1. demicheleite-(Br) (BiSBr), (010) biaxial strain, ε = +3.6%: r2SCAN+D3(BJ) (remark: doubtful) hole effective mass (harmonic mean over directions) 1.568 m0
2. cubic MgTe in #216, at 3 GPa: WC hole effective mass (harmonic mean over directions) 0.406 m0
3. rhombohedral ordered LiMg0.5Hg0.5N in #160: mTASK hole effective mass (harmonic mean over directions) 0.462 m0
4. SiC in P3m1: optB88-vdW hole effective mass (harmonic mean over directions) 0.579 m0 [experiment: SiC (phase not stated): hole mass 1 m_e (mean value)]
5. cubic KMnCl3, (111) biaxial strain, ε = -1%: r2SCAN (remark: doubtful) hole effective mass (harmonic mean over directions) 1.249 m0
6. CsRbPdC2 in P3m1: LDA hole effective mass (harmonic mean over directions) 0.563 m0
7. C3H6N8 in P-1: HSE06+D3(BJ) (remark: doubtful) hole effective mass (harmonic mean over directions) 2.637 m0
8. tetragonal CaGe2S3 in #139, at the lattice parameters of CaSn2S3: WC hole effective mass (harmonic mean over directions) 0.202 m0
9. cubic Rb2LiAlH6 in #225: PBEsol hole effective mass (harmonic mean over directions) 0.601 m0, shear modulus (VRH average) 21.53 GPa, Young's modulus (Voigt–Reuss–Hill average) 52.29 GPa, Poisson's ratio from the Hill-averaged bulk and shear moduli 0.214, isotropic aggregate V_P 4.629 km/s
10. FrRb2SbTe4 in I-42m: r2SCAN hole effective mass (harmonic mean over directions) 1.212 m0
11. InGaS3 in Cmc21: r2SCAN+rVV10 hole effective mass (harmonic mean over directions) 0.796 m0
12. rhombohedral Ba2MgB2O6 in #166: PBEsol hole effective mass (harmonic mean over directions) 1.240 m0
13. tetragonal Al2SnSe in #122: WC (remark: doubtful) hole effective mass (harmonic mean over directions) 0.482 m0
14. trigonal ordered Ba1.5Sr0.5GeO3 in #164: rSCAN hole effective mass (harmonic mean over directions) 1.022 m0
15. triclinic RbPH in #1, at the lattice parameters of CsPH: SCAN (remark: doubtful) hole effective mass (harmonic mean over directions) 2.877 m0
16. trigonal ordered Mg0.5Cd0.5S in #156, (10-10) biaxial strain, ε = +1%: r2SCAN hole effective mass (harmonic mean over directions) 0.596 m0, E_strained − E_unstrained 1.245 meV per atom, mean in-plane stress (negative in compression) 0.830 GPa
17. monoclinic Cd5SnS5Se in #8, at the lattice parameters of Cd5ZnS5Se: LDA hole effective mass (harmonic mean over directions) 1.611 m0
18. tetragonal B2PAs in #122, ε_[001] = +0.8%, uniaxial: r2SCAN+rVV10 hole effective mass (harmonic mean over directions) 0.254 m0, E_strained − E_unstrained 0.718 meV per atom, uniaxial stress σ (positive in tension) 2.396 GPa
19. Pb3Zn3S2Se4 in P3m1: TASK (remark: doubtful) hole effective mass (harmonic mean over directions) 1.540 m0
20. C7H9NO2S in P1, at 3 GPa: rVV10 (remark: doubtful: the cell isn't fully relaxed) hole effective mass (harmonic mean over directions) 2.469 m0
21. monoclinic LiIn2S3I in #8: PBEsol (remark: doubtful) hole effective mass (harmonic mean over directions) 0.893 m0
22. tetragonal AlB4N5 in #82, ε_[001] = -3%, uniaxial: TASK hole effective mass (harmonic mean over directions) 0.584 m0
23. orthorhombic LiSb3O4F2 in #38: r2SCAN+D4 (remark: doubtful) hole effective mass (harmonic mean over directions) 1.332 m0
24. cubic PbTi2GeO6 in #225, at 8 GPa: rMS-RPBEl hole effective mass (harmonic mean over directions) 0.422 m0
25. r-BN in #160, applied [1-100]–[11-20] shear of +1.5%: GFN1-xTB (tight binding) (remark: doubtful) hole effective mass (harmonic mean over directions) 1.290 m0
26. C10H6Cl2N2S2 in P-1, at 2 GPa: PBEsol+D3(BJ) hole effective mass (harmonic mean over directions) 5.257 m0
27. orthorhombic Si4H11NO2Te in #31: rVV10 (remark: doubtful) hole effective mass (harmonic mean over directions) 4.459 m0
28. Tl4CdHgS4 in P2/m: PBEsol hole effective mass (harmonic mean over directions) 1.006 m0, shear modulus (VRH average) 8.07 GPa, Young's modulus (Voigt–Reuss–Hill average) 21.29 GPa, median optical transition energy E_med 3.311 eV, Poisson's ratio from the Hill-averaged bulk and shear moduli 0.319
29. orthorhombic ordered Mg0.25Cd0.25Zn0.25Hg0.25Te in #25, ε_[010] = +2%, uniaxial: r2SCAN hole effective mass (harmonic mean over directions) 0.235 m0, E_strained − E_unstrained 1.701 meV per atom, uniaxial stress σ (positive in tension) 0.869 GPa
30. tetragonal CuGaSiTe4 in #82, at the lattice parameters of CuInSiTe4: r2SCAN hole effective mass (harmonic mean over directions) 0.429 m0, shear modulus (VRH average) 19.09 GPa, Young's modulus (Voigt–Reuss–Hill average) 45.48 GPa, elastic constant C11 43.52 GPa, elastic constant C12 8.85 GPa
31. tetragonal SrCu2SiS4 in #112: PBEsol hole effective mass (harmonic mean over directions) 1.347 m0
32. monoclinic SbGa3Se4Te2 in #8, ε_[100] = +1.6%, uniaxial: r2SCAN (remark: doubtful) hole effective mass (harmonic mean over directions) 0.843 m0